Computed values

GGA-PBEsol gives rhombohedral Pt₂Ag₃ (space group R-3m) a density of electronic states g(E) within roughly 0.2 eV on either side of the Fermi level of 0.371 states/eV per atom, a VRH shear modulus G of 58.28 GPa, a polycrystalline Young's modulus (Hill) of 157.9 GPa, a stiffness matrix element C11 of 310.4 GPa, a stiffness matrix element C12 of 134.5 GPa and a stiffness matrix element C13 of 120.6 GPa.
vdW-DF3-opt1 gives Ba3Au4 (space group Immm) a density of electronic states g(E) within roughly 0.2 eV on either side of the Fermi level of 0.597 states/eV per atom.
DFT-LDA gives orthorhombic Ir₃B₂ (space group Fdd2) a density of electronic states g(E) within roughly 0.2 eV on either side of the Fermi level of 0.591 states/eV per atom.
DFT-LDA gives the hexagonal BaGeAs (11-20) surface (space group P-6m2) (13.7 Å slab) a density of electronic states g(E) within roughly 0.2 eV on either side of the Fermi level of 0.291 states/eV per atom.